Cu2SiS3 [P31] was studied in r2SCAN, where its heat of formation equals -0.55 eV/atom.

cubic WC was studied in r2SCAN, where its heat of formation equals 0.32 eV/atom. Measurements on WC (P-6m2) find a formation enthalpy of -40.2 kJ/mol (298 K).

Within r2SCAN+rVV10, NbNF [P4/mmm, no. 123] is found to have a G of 124 GPa and a Young's modulus of elasticity of 318 GPa.

NaSnP [R3m] was studied in r2SCAN+rVV10, where its average volume per atom equals 25.6 Å3/atom.

Pr$_{6}$Dy$_{9}$H$_{4}$O$_{15}$F$_{11}$ [Cm, no. 8] was studied in HSE06 (remark: 4f levels left out), where its calculated energy gap equals 5.37 eV.

Within r2SCAN+rVV10, TeSe$_{5}$ [C2, no. 5] is found to have an average volume per atom of 28.0 Å3/atom.

A neutral O monovacancy in K$_{5}$Ba$_{3}$Bi$_{4}$Hf$_{4}$O$_{24}$ [P$\bar{4}$3m, no. 215] was studied in LDA, where its vacancy-induced Δμ$_{tot}$ equals 0.00 μB.

The (112) face of LiBe$_{2}$GaSe$_{4}$ [I$\bar{4}$, no. 82] was studied in r2SCAN, where its surface energy γ equals 0.67 J/m².

Within a calculation of effective masses (r2SCAN on HSE06's structure, without spin-orbit coupling), CaFe2O4-type BaLa$_{2}$O$_{4}$ is found to have a conduction-band density of states effective mass of 0.92 mₑ, a hole density-of-states effective mass of 7.70 mₑ, an average hole effective mass of 4.27 mₑ, a closest approach in energy of the next band to the lowest conduction band in the vicinity of the CBM of 0.25 eV, a minimum directional electron effective mass of 0.63 mₑ and an effective electron mass m$_{n}$* in the direction of largest mass of 1.34 mₑ.

Within r2SCAN, LiAuO$_{2}$ [P4$_{2}$/mmc, no. 131] is found to have a heat of formation of -1.02 eV/atom.

Within r2SCAN, MoC [P4$_{2}$mc, no. 105] is found to have a heat of formation of -0.14 eV/atom. Measurements on MoC (phase not stated) find a formation enthalpy of -2 kcal/mol (298 K).

ScAl$_{3}$N$_{4}$ [I$\bar{4}$2m, no. 121] was studied in HSE06, where its calculated minimum vertical gap between the valence and conduction bands equals 4.46 eV.